Calculated properties

We ran optB88-vdW//rev-vdW-DF2 on adsorbed CH₃OH splitting into adsorbed CH₃ and OH on Mo(321) predosed with 1.2 PhEt per nm² (1.67 nm² cell, PhEt: ethylbenzene) (remark: the same calculation in rev-vdW-DF2 missed its lab check on clean surfaces' barriers; any barrier to entering the layer is left out) and found that its Ea,app (from the gas-phase reactant) is -0.18 eV.